First-principles data

| Crystal | Space group | Case | Theory | Remark | Result |
|---|---|---|---|---|---|
| Co9Ir | P-6m2 | - | HSE06 | doubtful: the cell isn't fully relaxed | formation energy per atom -0.11 eV per atom |
| niobium monosulfide | P3m1 | B substitutional on S, 1 in 18 | HSE06 | - | mean density of states in a window of roughly ±0.4 eV centred on EF 0.457 states/eV per atom |